SCAN gives tetragonal HfTiO4 in I-4m2 ((110) biaxial strain, ε = +0.5%) an average electron effective mass of 0.82 m_e. r²SCAN+rVV10 gives hexagonal Mg4Ga2O7 in P63/mmc (at 8 GPa) an average electron effective mass of 0.33 m_e. PW91 gives tetragonal Hf2ZrTiO8 in P-42m ((001) biaxial strain, ε∥ = +2.4%, ε⊥ = 0) (remark: doubtful) an average electron effective mass of 2.72 m_e. PBEsol predicts that rhombohedral MgIn2TiS6 in R3 (remark: doubtful) has an average electron effective mass of 0.40 m_e. PBEsol predicts that monoclinic InGaSnO5 in P2/m has an average electron effective mass of 0.19 m_e. PBE predicts that tetragonal Ba2SnTiO6 in P4/mmm ((110) biaxial strain, ε = -1%) has an average electron effective mass of 0.66 m_e. r2SCAN predicts that monoclinic Sc2In2GaN5 in Cm (sheared by +3% between the [100] and [010] axes) has an average electron effective mass of 0.22 m_e. PBEsol predicts that Zn6S5Se in P3m1 (-1% biaxial strain in the (0001) plane) has an average electron effective mass of 0.16 m_e. r²SCAN+D4 gives monoclinic CaSrO4 in C2/m an average electron effective mass of 1.39 m_e. PBEsol+U+SOC predicts that trigonal PbZnSeTe in P3m1 has an average electron effective mass of 0.33 m_e. PBE predicts that rhombohedral BaCdF2Cl2 in R-3m has an average electron effective mass of 0.45 m_e. PBE predicts that tetragonal Hf3ZrO8 in I-42m ((100) biaxial strain, ε = -1.2%) has an average electron effective mass of 0.85 m_e. r2SCAN predicts that triclinic SnSi3O8 in P1 (at the lattice parameters of Si3GeO8) has an average electron effective mass of 0.83 m_e. PBEsol gives a two-dimensional crystal of InGaSe2 an average electron effective mass of 0.15 m_e. PBE gives triclinic Bi3PO7 in P-1 an average electron effective mass of 0.67 m_e. LDA predicts that BaCdFeH6 in F-43m has an average electron effective mass of 0.99 m_e. PBE gives monoclinic TaNbV2O10 in Pm (uniaxial [010] strain of -2%) an average electron effective mass of 2.12 m_e. LDA gives rhombohedral Li2TiMoO6 in R-3 an average electron effective mass of 0.52 m_e. PBEsol predicts that PbTeO3 in P21/m (+1% uniaxial strain along [010]) (remark: doubtful) has an average electron effective mass of 0.91 m_e. revTPSS gives CsCu2Br3 in Cmcm an average electron effective mass of 0.33 m_e. optB88-vdW predicts that rhombohedral Li2NbBiO6 in R3 has an average electron effective mass of 0.62 m_e. PBE gives a two-dimensional crystal of Sb2STe2 (ε_biax = -1.2% in plane) an average electron effective mass of 0.14 m_e. PBE gives arsenopyrite (FeAsS) ((100) biaxial strain, ε = -4.5%) (remark: doubtful) an average electron effective mass of 1.96 m_e. r²SCAN+D3(BJ)-ATM gives Ca4GeN4 in P21/c (-1.5% biaxial strain in the (010) plane) an average electron effective mass of 0.39 m_e.